DFT results

DFT (PBEsol) run on intermetallic MoPt2Ni (P4/mmm, no. 123) finished: magnetic moment = 0.32 μB/atom
mTASK run on copper(III) fluoride (C2/m, no. 12), (001) plane strained biaxially by -2.4%, remaining dimensions unchanged finished: magnetic moment = 0.50 μB/atom